## AuPt₂La₄ in I4₁/amd, #141
r2SCAN results
reflectance (450 nm): 40 %
reflectance (550 nm): 58 %
reflectance (633 nm): 64 %
reflectance (650 nm): 66 %

## Zr3NiIr2Ga2Al in Amm2
r2SCAN results
reflectance (450 nm): 52 %
reflectance (550 nm): 52 %
reflectance (633 nm): 53 %
reflectance (650 nm): 52 %

## Zn₄MoTa in F-43m, #216
r2SCAN results
reflectance (450 nm): 53 %
reflectance (550 nm): 53 %
reflectance (633 nm): 50 %
reflectance (650 nm): 50 %

## InPtMgCa in Amm2, #38
r2SCAN results
reflectance (450 nm): 51 %
reflectance (550 nm): 47 %
reflectance (633 nm): 57 %
reflectance (650 nm): 59 %

## Mg2Pd8Ag in C2/m
r2SCAN results
reflectance (450 nm): 55 %
reflectance (550 nm): 61 %
reflectance (633 nm): 63 %
reflectance (650 nm): 63 %

## Ti₂AsTe₂ in R-3m, #166
r²SCAN+rVV10 results
reflectance (450 nm): 48 %
reflectance (550 nm): 43 %
reflectance (633 nm): 44 %
reflectance (650 nm): 44 %

## In₄AuPt₃Sr₂ in P-4m2, #115
r2SCAN results
reflectance (450 nm): 54 %
reflectance (550 nm): 66 %
reflectance (633 nm): 69 %
reflectance (650 nm): 69 %

## Al₂Ag₈Mg in C2/m, #12
r2SCAN results
reflectance (450 nm): 64 %
reflectance (550 nm): 66 %
reflectance (633 nm): 77 %
reflectance (650 nm): 79 %

## ZrMnCoSi2 in I-4m2
r2SCAN results
reflectance (450 nm): 46 %
reflectance (550 nm): 52 %
reflectance (633 nm): 55 %
reflectance (650 nm): 56 %

## Sc₂NiN₂ in I4/mmm, #139
r2SCAN results
reflectance (450 nm): 24 %
reflectance (550 nm): 28 %
reflectance (633 nm): 28 %
reflectance (650 nm): 29 %

## Ag₂Pt₃Pd₃ in C2/m, #12
r2SCAN results
reflectance (450 nm): 62 %
reflectance (550 nm): 67 %
reflectance (633 nm): 71 %
reflectance (650 nm): 71 %

## Al₇Ga₄Y₃ in C2/m, #12
r2SCAN results
reflectance (450 nm): 63 %
reflectance (550 nm): 64 %
reflectance (633 nm): 64 %
reflectance (650 nm): 63 %

## InRhBa₃ in C2/m, #12
r2SCAN results
reflectance (450 nm): 46 %
reflectance (550 nm): 47 %
reflectance (633 nm): 46 %
reflectance (650 nm): 47 %

## In₄Zn₃ in P6/mmm, #191
r2SCAN results
reflectance (450 nm): 88 %
reflectance (550 nm): 88 %
reflectance (633 nm): 87 %
reflectance (650 nm): 86 %

## Al₂AuZr₂ in P4/mbm, #127
r2SCAN results
reflectance (450 nm): 52 %
reflectance (550 nm): 50 %
reflectance (633 nm): 51 %
reflectance (650 nm): 51 %

## GaAu₆Ge₂ in C2/m, #12
r2SCAN results
reflectance (450 nm): 66 %
reflectance (550 nm): 73 %
reflectance (633 nm): 75 %
reflectance (650 nm): 76 %

## Ca5Pd4In in P4/mmm
r2SCAN results
reflectance (450 nm): 49 %
reflectance (550 nm): 63 %
reflectance (633 nm): 72 %
reflectance (650 nm): 73 %

## Ir₂RhW in Amm2, #38
r2SCAN results
reflectance (450 nm): 62 %
reflectance (550 nm): 60 %
reflectance (633 nm): 58 %
reflectance (650 nm): 58 %

## Zn₄AuCa in Cmcm, #63
r2SCAN results
reflectance (450 nm): 74 %
reflectance (550 nm): 82 %
reflectance (633 nm): 82 %
reflectance (650 nm): 82 %

## AgPt₅Y₆ in Immm, #71
r2SCAN results
reflectance (450 nm): 31 %
reflectance (550 nm): 43 %
reflectance (633 nm): 52 %
reflectance (650 nm): 54 %

## Ta₄ScC₅ in R-3m, #166
r2SCAN results
reflectance (450 nm): 35 %
reflectance (550 nm): 34 %
reflectance (633 nm): 45 %
reflectance (650 nm): 47 %

## SnGaY in P3m1, #156
r2SCAN results
reflectance (450 nm): 52 %
reflectance (550 nm): 49 %
reflectance (633 nm): 51 %
reflectance (650 nm): 52 %

## Al₇CuSr₂ in P-4m2, #115
r2SCAN results
reflectance (450 nm): 62 %
reflectance (550 nm): 59 %
reflectance (633 nm): 60 %
reflectance (650 nm): 59 %

## TiMoGaC in P63mc
r2SCAN results
reflectance (450 nm): 51 %
reflectance (550 nm): 47 %
reflectance (633 nm): 48 %
reflectance (650 nm): 49 %